Task: estimate the DFT-LDA result for RbHgScF6 [P312].
Answer: computed band gap 3.35 eV

Q: What does r2SCAN meta-GGA give for CaCl2 [Pbcn] (remark: doubtful: two programs disagree under PBEsol)?
A: The mean linear thermal expansion coefficient at 300 K is 12.95 10⁻⁶/K.
Experimentally, CaCl2 (Pnnm) has a linear thermal expansion coefficient of 22.3 10⁻⁶/K (300 to 463 K).